Simulation summary

Task: estimate the HSE06 result for KHgF4 [I4/mcm].
Answer: calculated band gap 2.37 eV

Q: What does r²SCAN give for Li4AlRh3O8 [R-3m]?
A: The electrons per atom (filled shells, Al 3p) is 0.6, the band centre from the valence band top (filled shells, Al 3p) is -5.83 eV, the electrons per atom (filled shells, Rh 4d) is 7.4, the band centre from the valence band top (filled shells, Rh 4d) is -2.46 eV, the electrons per atom (filled shells, O 2p) is 5.1 and the band centre from the valence band top (filled shells, O 2p) is -4.48 eV.

Q: What does r²SCAN give for ScZr2 [P6/mmm]?
A: The interband ε2 (0.5 eV) is 58, the interband ε2 (0.75 eV) is 40, the interband ε2 (1 eV) is 27, the interband ε2 (1.25 eV) is 22, the interband ε2 (1.5 eV) is 24 and the interband ε2 (2 eV) is 22.

Q: What does r²SCAN give for BaSrCu2P2 [P-3m1]?
A: The elastic constant (C11) is 140 GPa, the elastic constant (C12) is 29.7 GPa, the elastic constant (C13) is 41.4 GPa, the elastic constant (C33) is 107 GPa, the elastic constant (C44) is 41.9 GPa and the elastic constant (C14) is 3.8 GPa.

Q: What does r2SCAN shifted to the HSE06 gap with spin–orbit coupling give for SrAg2PbCl6 [R-3]?
A: The refractive index at long wavelengths is 1.88, the electronic permittivity is 3.54, the refractive index at 589 nm is 1.94, the birefringence at long wavelengths is 0.031, the birefringence at 589 nm is 0.037 and the Abbe number is 22.

Q: What does r²SCAN give for MgMo2Ir3 [P4/mmm]?
A: The states at the Fermi level per eV per atom of its element (Mo 4d) is 0.75 and the states at the Fermi level per eV per atom of its element (Ir 5d) is 0.51.

Task: estimate the r2SCAN+rVV10 result for BaH2S8 [P-1].
Answer: electron mass (at 12° from [101]) 1.1 m_e, electron mass (at 33° from the normal to the bc plane) 1.4 m_e and electron mass (at 6° from the normal to the ac plane) 3.9 m_e

Q: What does r²SCAN give for MnCo6As4 [P-6m2]?
A: The site moments (Mn) is 4.18 μB.

Q: What does r2SCAN+rVV10 give for Rb2Ag3Cl8 [P4/mmm]?
A: The nearest neighbours (Ag–Cl) is 2.44 Å and the nearest neighbours (Rb–Cl) is 3.46 Å.

Task: estimate the r2SCAN+rVV10 result for Cs3Rb2NaAs2 [P3m1].
Answer: electron density of states mass 0.17 m_e, effective density of conduction states at 300 K 1.8e+18 per cm³, distance to the next conduction band 1.89 eV, hole mass 3.3 m_e, hole density of states mass 5.8 m_e and effective density of valence states at 300 K 3.5e+20 per cm³

Q: What does r²SCAN give for Ca5Au2Ga2 [Cmce]?
A: The volume is 27.1 Å³/atom.

Task: estimate the r²SCAN result for Pd8Cu2Sn [C2/m].
Answer: states at the Fermi level per eV per atom of its element (Pd 4d) 0.65, states at the Fermi level per eV per atom of its element (Cu 3d) 0.20, states at the Fermi level per eV per atom of its element (Sn 5s) 0.087 and states at the Fermi level per eV per atom of its element (Sn 5p) 0.24

Q: What does r²SCAN give for MgAl2Ge2 [P-3m1]?
A: The energy of formation is -0.13 eV/atom.

Task: estimate the r²SCAN result for Ba7Sr2 [P-31m].
Answer: mean Bader charge (Ba) 0.15 e and mean Bader charge (Sr) -0.46 e

Task: estimate the r²SCAN result for KNaO [P4/nmm].
Answer: bulk modulus 43 GPa

Task: estimate the r²SCAN result for Ta5Ga2C3 [R-3m].
Answer: interband ε2 (0.5 eV) 41, interband ε2 (0.75 eV) 34, interband ε2 (1 eV) 36, interband ε2 (1.25 eV) 24, interband ε2 (1.5 eV) 26 and interband ε2 (2 eV) 28